- AgC3ON3 (space group Pbca), (1 0 0) surface plane: r2SCAN surface energy 0.24 J/m²
- RuPt3 (space group P4/nmm): r2SCAN (remark: −2.46 eV on another face) adsorption energy of S by r2SCAN -2.676 eV
- sodium tetrabromogallate (space group Pnma): HISS calculated band gap by HISS 5.35 eV, calculated excess of the least direct gap over the band gap by HISS 0.00 eV
- rubidium metatitanate (space group Cmce): HSE06 volume 20.3 Å³ per atom
- SrMg5 (space group P6_3/mmc): r2SCAN volume 28.0 Å³ per atom
- Sr2OCl2 (space group Ibam), Sr vacancy: the study of a defect (r2SCAN+rVV10, against HSE06's band edges) defect's formation energy in mid-gap, under the growth that favours it 1.69 eV
- Co6Sn2B (space group Fm-3m), (1 1 0) surface plane: r2SCAN work function 4.28 eV
- Cu4Te5Se (space group Pmmn): r2SCAN formation energy -0.01 eV per atom
- PrMg5 (space group P6/mmm), interstitial As: r2SCAN (remark: with the framework broken) binding energy of one added As atom 1.57 eV
- Gd2Co2GaC (space group Immm): r2SCAN bulk modulus 113 GPa
- La5Pt4 (space group C2/m): r2SCAN net magnetic moment 0.00 μB per atom
- Mn2FeWO6 (space group P1): r2SCAN+U bulk modulus 149 GPa
- BaMg2Cu (space group Cmcm): r2SCAN density 3.73 g/cm³, states at Fermi level 0.59 per eV per atom
- Sc2Rh3Ga (space group R-3m), (11-23) surface plane: r2SCAN adsorption energy of whole CH4 in r2SCAN -0.27 eV
- CaFe2O4-type BaLa2O4: derived from a search for surface states (r2SCAN) share of the crystal's semilocal gap that the face keeps 89 %
- RhCd8In15Ge8As32 (space group P1): r2SCAN+rVV10 net magnetic moment 0.00 μB per atom
- SrMg4Ag2 (space group P4_2/mnm): r2SCAN formation energy -0.20 eV per atom
- MgFeGaO4 (space group Imma), (121) surface: r2SCAN+U (remark: may be polar) surface energy 1.58 J/m²
- dehydrated dioptase (copper metasilicate), (10-11) surface plane: r2SCAN ionization potential 6.56 eV
- Hf4NbC5 (space group R-3m), dilute-limit N incorporation: r2SCAN heat of solution of N on C's site -2.48 eV, heat of solution of N on C's site at saturation -0.23 eV, change of volume by one atom of N on C's site -1.7 Å³
- CuGe12Si16P3 (space group P1), He_i: r2SCAN binding energy of one added He atom -1.02 eV, volume that one added He atom takes up 4.5 Å³, change of the cell's net moment with one He atom added 0.00 μB
- CdAlSbS (space group R3m): HSE06 calculated least direct gap 1.02 eV, calculated band gap with spin-orbit coupling 0.81 eV
- aluminum arsenite (space group R-3): HSE06+D3 volume 12.0 Å³ per atom
- Zn12ZrGe5O24 (space group P1), (1 -3 2) surface plane: r2SCAN (remark: may be polar) surface energy 1.18 J/m²
- ZnZr32Te31 (space group Cm): r2SCAN volume 24.7 Å³ per atom
- SrCaMgP2 (space group Cmc2_1), Li_i: the study of a defect (r2SCAN+rVV10, against HSE06's band edges) defect's formation energy in mid-gap, under the growth that favours it -0.11 eV, interstitial's formation energy in mid-gap, from its element -0.48 eV
- Al27BiP26 (space group F-43m), (3 3 1) surface plane: r2SCAN (remark: may be polar) surface energy 1.22 J/m²
- orthorhombic perovskite strontium stannate (space group Pnma): DD-RSH-CAM with spin-orbit coupling calculated excess of the least direct gap over the band gap by DD-RSH-CAM 0.03 eV
- CrOF (space group Pmmn): r2SCAN barrier to sliding 6.91 meV/Å², barrier to sliding, at the harder gap if there are two 6.91 meV/Å²
- K2Ca2(CO3)3 (space group R3), (3-1-21) surface: r2SCAN+rVV10 (remark: perhaps lowered by a distortion) surface energy 0.79 J/m²
- Bi8CoSi7O28 (space group P1): r2SCAN formation energy -2.10 eV per atom
- CaIn2Sb2 (space group P63/mmc): r2SCAN+rVV10 net magnetic moment 0.00 μB per atom